Computed values

Ag1 Ca2 Ga1 Se4 in I-42m by GW (G₀W₀@HSE06) => calculated Eg 2.89 eV
TiHf3Mo2C3 in P3m1 by HSE06 => calculated Eg 0.00 eV
Ba1 Ga1 in Imma by WC => calculated Eg 0.00 eV
Be4 O1 Te3 in P-43m by LDA => calculated Eg 0.00 eV
Ba3 Nb1 S9 Sr1 Ta1 in P3m1 by TASK => calculated Eg 1.20 eV
PtSBr2 in P21/m, +2% biaxial strain in the (100) plane by r²SCAN+rVV10 => calculated Eg 1.44 eV
Pb6SeSTe4 in C2/m by HSE06 => calculated Eg 1.02 eV
B8 BaO by DD-r²SCANH => calculated Eg 4.54 eV; vs experiment: BaO (phase not stated): band gap 3.8 eV (123 to 303 K)